Calculated properties

Within HSE06 hybrid DFT, Bi1 Li1 Na4 O5 (No. 12) is found to have a calculated band gap of 2.5 eV.
Within r2SCAN meta-GGA, scandium trialuminide (ScAl$_3$) (No. 166) is found to have a permittivity at 633 nm (ε1) of 0.02 and a permittivity at 633 nm (ε2) of 31.
Ba2 O10 Ta2 Te1 (No. 61) was studied in r2SCAN meta-GGA, where its electrons per atom (filled shells, Te 5p) equals 1.2, its band centre from the valence band top (filled shells, Te 5p) equals -5.18 eV, its electrons per atom (filled shells, O 2p) equals 5.0 and its band centre from the valence band top (filled shells, O 2p) equals -1.91 eV.
F6 Hg1 Li1 Mg1 (No. 15) was studied in r2SCAN meta-GGA, where its electron density of states mass equals 16 m_e, its effective density of conduction states at 300 K equals 1.6e+21 per cm³, its distance to the next conduction band of its spin equals 0.00 eV, its hole mass equals 4.7 m_e, its hole density of states mass equals 9.1 m_e and its effective density of valence states at 300 K equals 6.9e+20 per cm³.
Within r2SCAN meta-GGA, Au1 C2 Cr4 Ga1 (No. 187) is found to have a mean Bader basin volume (Cr) of 9.6 Å³, a mean Bader basin volume (Au) of 20.8 Å³, a mean Bader basin volume (Ga) of 18.0 Å³ and a mean Bader basin volume (C) of 10.2 Å³.
Within r2SCAN+rVV10, Sn2Se3S (Pmn21) is found to have an elastic constant (C44) of 9.9 GPa, an elastic constant (C55) of 9.7 GPa and an elastic constant (C66) of 42.2 GPa.
iron dititanate (FeTi$_2$O$_5$) (No. 63) was studied in r2SCAN+U, where its electron effective mass equals 3.00 electron masses.
RbBiF4 (Pmmn) was studied in r2SCAN+SOC, where its valence spin splitting equals 0.00 meV, its valence spin splitting coefficient α equals 0.00 eV Å, its conduction spin splitting equals 0.00 meV and its conduction spin splitting coefficient α equals 0.00 eV Å.